Crystal; Space group; System; Functional; Remark; Result; experiment
ScBiO4; Cmmm; -0.5% biaxial strain in the (010) plane; GW (G0W0@HSE06); -; "calculated smallest direct gap 2.536 eV; median energy of the optical transitions 9.001 eV"; -
Fe2TeSeS2; Pm; at 4 GPa; PET-OMat-S (machine-learned potential); -; volume 16.1 Å³ per atom; -
tetragonal Fe9Co2Ni; P4/mmm; -; DFT (PBEsol); -; net magnetic moment 2.21 μB per atom; -
hexagonal In4SnC2Se; P-6m2; -; TPSS; -; density of states within about 0.2 eV of the Fermi level 0.243 states/eV per atom; -
monoclinic Ag4Au5Mn; P2/m; -; optB88-vdW; not the ground state; "density of states within about 0.2 eV of the Fermi level 0.328 states/eV per atom; spin polarisation near the Fermi level -24.28 %; largest spin moment on one atom 4.092 μB"; -
C10H18Br2N4S2Sn; P-1; at 3 GPa; HSE06+D3(BJ); -; calculated band gap 4.56 eV; -
orthorhombic ZrSiO4; Pmmm; -; DFT (PBEsol); -; "lowest optical phonon at the zone centre (negative if imaginary) -256.4 cm⁻¹; mean electronic relative permittivity 4.724; long-wavelength refractive index (mean over directions) 2.173"; "ZrSiO4 (phase not stated): electronic permittivity = 3.8 (from refractive index squared); ZrSiO4 (zircon, I41/amd): refractive index = 1.94 (at 589 nm, mean over optical directions)"
rock-salt SrO; -; +2% biaxial strain in the (110) plane; DFT (PBEsol); -; "hole mass (harmonic mean over directions) 0.896 m_e; energy relative to the unstrained cell 7.751 meV/atom; mean in-plane stress, positive in tension 3.618 GPa"; -